Simulation summary

trigonal MnSeF (space group P3m1, trigonal); PBEsol+DMFT; largest lasting moment of a d shell in the paramagnet: 4.495 μB; largest instantaneous moment of a d shell: 4.562 μB
monoclinic SnCSi8 (space group Cm, monoclinic); DFT (PBEsol); volume: 18.7 Å³ per atom
hexagonal Mg3ZnAl3Ge2 (space group P-62m, hexagonal), (10-10) slab, 5.8 Å film; DFT (r2SCAN) (remark: doubtful); work function: 4.25 eV
tetragonal LaPtBN (space group P4/nmm, tetragonal), (100) slab, 7.6 Å film; DFT (PBEsol); surface energy: 1.76 J/m²